3C-SiC crystal (F-43m) with 1.5×10²¹ manganese atoms per cubic centimeter incorporated on 3.12% of its carbon sites, periodic array of neutral dopants, at the undoped r2SCAN lattice, site symmetry m, no spin-orbit coupling | TASK on r2SCAN geometries (remark: not checked against measurements; another form is close in energy, and other methods may prefer it) | calculated mean energy of the lowest minority-spin impurity band in the gap (above the valence band edge) 0.56 eV | calculated bottom of the lowest minority-spin impurity band in the gap (above the valence band edge) 0.36 eV | calculated top of the lowest minority-spin impurity band in the gap (above the valence band edge) 0.72 eV | filling of the lowest minority-spin impurity band in the gap 100 % | share on Mn of the lowest minority-spin impurity band in the gap 50 % | share on Mn's neighbors of the lowest minority-spin impurity band in the gap 17 %